DFT results

InGaZnO$_4$ (amorphous), In atom (bonded to 6 O at 2.10 to 2.39 Å), defect-free quenched configuration #2 by LAK on r2SCAN geometries (remark: such values missed their lab check, which had only other elements; a learned potential made the glass) → ¹¹⁵In quadrupole coupling C_Q (eQV_zz/h) -158 MHz